{"formula": "the gas-phase reaction Ga(mmp)3 → Ga(mmp)2 + mmp", "case": "mmp: 1-methoxy-2-methyl-2-propoxo", "xc": "r2SCAN-D4//PBE0-D3(BJ)", "remark": "not checked against measurements", "bond dissociation enthalpy (BDE) at 298 K [kJ/mol]": 366.9}
{"formula": "monoclinic (P21/c) ZrO2 with Al on 6.25% of the cation sites and compensating vacancies on 1.56% of the O sites", "case": "stress-free, one quasi-random Zr30Al2O63 cell", "xc": "r2SCAN+rVV10", "monoclinic cell angle [°]": 99.3, "V per cation [Å^3]": 34.83}
{"formula": "In-Ga-Zn oxide (amorphous, 2:1:3 metal atomic ratio)", "case": "In atom (with a share of the trapped electrons; neighbours O at 2.08, 2.20 and 2.32 Å; nearest metal Zn at 2.61 Å; 1.65 Å from the defect) at an O vacancy (charge 0; the missing O was bonded to 2 In and 2 Zn; nearest metals Zn at 1.6 Å, In at 1.7 Å, In at 2.4 Å, Zn at 2.4 Å and Zn at 3.7 Å)", "xc": "DFT-r2SCAN", "remark": "not checked against measurements; a learned potential made the glass; with the core hole its sign may differ", "initial-state In 1s binding energy relative to the average for indium in the defect-free film [eV]": -0.12, "In 1s binding energy shift in the initial-state approximation, relative to the same atom without the defect [eV]": 0.12}
{"formula": "substitutional F at the O site in a-InGaZnO with In:Ga:Zn = 5:1:3", "case": "at the oxygen site bound to zinc at 1.91 and 1.98 Å and to indium at 2.29 and 2.50 Å prior to defect formation", "xc": "HSE06 (relaxed in HSE06)", "remark": "a learned potential made the glass; not checked against measurements; one site in one model; includes a lasting rearrangement of the glass", "ΔE for filling V_O with ½F2 (q = 0 → +1, E_F = E_CBM, negative if favorable) [eV]": -5.51, "ΔE for filling V_O with ½F2 (q = +2 → +1, E_F = E_CBM, negative if favorable) [eV]": -4.40}
{"formula": "NH adsorbed on Ru(0001), with a quarter layer of O in hcp hollows (2×2)", "case": "coverage 0.99 per nm², intact", "xc": "r2SCAN+rVV10", "shortest bond from adsorbate N to surface Ru [angstrom]": 1.99, "largest Δd(N-H) on adsorption [angstrom]": -0.022}
{"formula": "Ag", "sg": "Fm-3m", "case": "H migration by the interstitial mechanism, path: the lowest for long-range travel", "xc": "RPBE", "remark": "a rival form or path lies close; the same calculation in PBEsol missed its lab check", "lowest eigenvalue of the saddle-point elastic dipole tensor relative to the orientation-averaged ground state (positive for lattice expansion) [eV]": 0.7, "second-largest eigenvalue of the migration dipole tensor P_sad − ⟨P_gs⟩, ground state averaged over its orientations, positive sign for dilation [eV]": 1.3, "largest principal value of the saddle-point elastic dipole tensor relative to the orientationally averaged ground-state dipole tensor (positive for lattice expansion) [eV]": 1.3}
{"formula": "clean Cu(111)", "case": "MoO2Cl2 adsorbed on a full inhibitor layer of 3-hexyne (bound by hexyne → C6H9* + ½ H2; 2.7 per nm²), less one molecule per cell,, 1.48 nm² supercell, gas pressure 10 Pa", "xc": "transition-state theory on optB88-vdW//r2SCAN+rVV10", "remark": "not checked against measurements; with estimated vibrations", "log₁₀ of the equilibrium fractional surface coverage of the undissociated molecule at 400 °C, reactions excluded": -3.8}
{"formula": "monoclinic P21/c phase of ZrO2 with 6.25% of its cations replaced by Y, one adjacent cation plane after another along the c axis of the polar phase, and 1.56% of its O atoms removed for charge neutrality", "case": "variable-cell relaxation to zero stress, Zr30Y2O63 supercell", "xc": "DFT-PBEsol", "remark": "not checked against measurements", "energy relative to the polar orthorhombic Pca2_1 phase [meV per formula unit]": -44.5}
{"formula": "clean C54-TiSi2(001) relative to a-HfO2 with a surface coverage of 6.7 OH nm⁻²", "case": "initial uptake of tetrakis(tert-butoxo)hafnium with no inhibitor, P_prec = 10 Pa", "xc": "transition-state theory on r2SCAN+rVV10 (no better than guessing on published processes)", "remark": "this method missed its lab check on sticking probabilities; first steps on ideal surfaces, not a film's selectivity; one patch of a glass that a learned potential made; the slab has a lower form; this approach missed its lab check on selectivity; uptake on TiSi2(001) may be too high", "orders of magnitude in uptake-rate ratio, TiSi2(001) over HfO2, at 150 °C": 0.0, "orders of magnitude in uptake-rate ratio, TiSi2(001) over HfO2, at 250 °C": 0.0, "orders of magnitude in uptake-rate ratio, TiSi2(001) over HfO2, at 350 °C": 0.0}
{"formula": "WF6(cr)", "case": "molecular crystal, space group Pnma, Z = 4", "xc": "rev-vdW-DF2", "remark": "the volume may be wrong, to judge by measurements", "average W–F bond length [angstrom]": 1.863, "shortest intermolecular d(F···F) [angstrom]": 2.96, "minimum intermolecular W–F distance [angstrom]": 3.67}
{"formula": "CH3C(a) → CH3(a) + C(a), NiSi(111), Ni/Si termination", "xc": "rev-vdW-DF2", "remark": "this method missed its lab check", "activation energy from the adsorbed reactant [eV]": 2.17}
{"formula": "the gas-phase dissociative electron attachment e⁻ + GeCl3(OEt) → GeCl2(OEt) + Cl⁻", "xc": "B2GP-PLYP-D3(BJ)//ωB97X-D3(BJ)", "remark": "not checked against measurements", "thermodynamic threshold (T = 0 K) [eV]": 0.37}
{"formula": "isolated neutral Re–Re atom pair", "case": "different orbitals for different spins, lowest state found", "xc": "scalar-relativistic PBE0", "remark": "unlike r2SCAN's", "net number of unpaired electrons at 0.45 Å": 0.00, "net number of unpaired electrons at 1.3 Å": 2}
{"formula": "cubic Al3Sc", "sg": "Pm-3m", "case": "point defect Sb_Sc", "xc": "DFT-PBEsol", "remark": "not checked against measurements", "ΔE_f relative to the most stable Sb site (Al-rich limit set by E_f = 0 for a native defect) [eV]": 0.62, "ΔE_f relative to the most stable Sb site (Sc-rich limit set by E_f = 0 for a native defect) [eV]": 4.00, "formation energy above that of the most favorable Sb site, for chemical potentials at the middle of their allowed range [eV]": 2.31}
{"formula": "monoclinic ordered Ga0.125Al0.875N", "sg": "Cm", "case": "point defect Ta_i, alloy with ordered site occupancies", "xc": "DFT-r2SCAN", "shortest Ta–N separation, defect charge +5 [angstrom]": 1.97, "shortest Ta–N separation, defect charge +3 [angstrom]": 2.08, "shortest Ta–N separation, defect charge +1 [angstrom]": 2.19, "shortest Ta–N separation, defect charge 0 [angstrom]": 2.02, "shortest Ta–N separation, defect charge -1 [angstrom]": 2.07}
{"formula": "Si", "case": "point defect H_i, charge 0, spin 1/2, about D3d symmetry, nucleus: Si with 1 H at 1.62 Å and 3 Si at 2.32 Å, with the most spin, mean of 2 alike", "xc": "PBEsol on HSE06 geometries", "remark": "this charge is never the stable one; probably depends on the cell's size; the isotropic part lacks core polarization", "isotropic hyperfine constant a(²⁹Si) [MHz]": -65.5, "A_dip(²⁹Si) (A∥ = A_iso + 2A_dip) [MHz]": -16.4}
{"formula": "first transition state in the aqueous cleavage of the Si-O bond of Si(NHSiH3)2(OH)-OSiH3 (a cluster model of silicon oxynitride) by water", "case": "3 further explicit waters, in pure water, associative path; at this point: Si-O forms and 2 H transfers", "xc": "B3LYP-D4/C-PCM", "Si–O distance to the leaving group [angstrom]": 1.768, "imaginary frequency (absolute value) [cm⁻¹]": 691, "bond-forming Si–O distance [angstrom]": 1.829, "angle between the incoming and leaving groups at the reaction center [°]": 177}
{"formula": "bare bixbyite In2O3(111)", "case": "reaction In(HCOO)2* + HCOOH(g) → In(HCOO)3* + H* (on O) at a top In atom (originally bonded to 5 O), 1.78 nm² cell", "xc": "HSE06-D3(BJ)//r2SCAN+rVV10", "remark": "not checked against measurements; a state may be metastable; the last uptake includes an O atom's return to its site", "reaction energy ΔE for taking up the ligand [eV]": -0.97}
{"formula": "bare Ge(001)-(2×1) surface, biaxial strain −1.5%", "case": "reaction Si2H6(g) → Si2H5* + H* (dissociative adsorption) at the two atoms of one dimer (bare Ge and bare Ge), 2.48 nm² supercell", "xc": "rev-vdW-DF2//r2SCAN+rVV10", "remark": "not checked against measurements", "adsorption energy of the reactant before it reacts (negative values mean binding) [eV]": -0.41, "E(product) − E(separated reactants) [eV]": -1.36}
{"formula": "gaseous AlMe3(OMe2)", "case": "name: (dimethyl ether)trimethylaluminium", "xc": "binary-encounter-Bethe (BEB) theory on Hartree-Fock orbitals with an ωB97M-V threshold", "remark": "not checked against measurements", "10 eV total electron ionisation (EI) cross-section [Å²]": 0.407, "12 eV total electron ionisation (EI) cross-section [Å²]": 1.17, "15 eV total electron ionisation (EI) cross-section [Å²]": 2.94, "20 eV total electron ionisation (EI) cross-section [Å²]": 7.26, "30 eV total electron ionisation (EI) cross-section [Å²]": 13.6, "50 eV total electron ionisation (EI) cross-section [Å²]": 18.7}
{"formula": "clean W(110)", "case": "reaction SiH3(NiPr2) → SiH2(NiPr2)* + H* (SiH3(NiPr2) = (diisopropylamino)silane) at a full inhibitor layer of (dimethylamino)trimethylsilane (bound by SiMe3(NMe2) → SiC5H14N* + ½ H2; 2.0 per nm²), less one molecule per cell,, surface cell area 1.48 nm²", "xc": "r2SCAN+rVV10", "partial charge of the reacting W atom at the transition state from Bader analysis [e]": 0.14, "partial charge of the reacting Si atom at the transition state from Bader analysis [e]": 1.55, "partial charge of the reacting H atom at the transition state from Bader analysis [e]": -0.41}
{"formula": "reaction CH3C(O)OOH + [SiH2(OH)(BH3)]⁻ = CH3COOH + [SiH2(OH)(OBH3)]⁻ (aqueous, as written)", "case": "1 mol dm⁻³ in pure water, undissociated forms, no explicit solvent", "xc": "DLPNO-CCSD(T)/CBS//B3LYP-D4 plus ωB97M-V/SMD solvation", "remark": "checked against only a few measurements", "free energy of reaction ΔG_r (T = 25 °C) [kJ/mol]": -489.8}
{"formula": "S occupying an interfacial Si site in the coincidence-matched Si-terminated CoSi2(111)/Ti(0001) heterostructure", "case": "one solute per 0.86 nm² of interface, lattice-matched at 7:12 surface cells with a 10.9° twist, mismatch strain of -2.2% and -2.2% taken up by Ti", "xc": "DFT-r2SCAN", "remark": "not checked against measurements; an idealized interface, with no sites tried inside the Ti; the partner has distorted; the fracture surfaces are metastable; the host has moments that may be an artifact; the interface was relaxed in a higher electronic state; the conductor would break within itself first", "ΔE_FS of a substitutional solute, bulk CoSi2 site to CoSi2 fracture surface (negative if bound) [eV]": -2.00}
{"formula": "gas-phase dissociative electron attachment e⁻ + SnMeCl3 → SnMeCl2⁻ + Cl", "xc": "B2GP-PLYP-D3(BJ)//ωB97X-D3(BJ)", "remark": "not checked against measurements", "thermodynamic threshold (T = 0 K) [eV]": 0.59}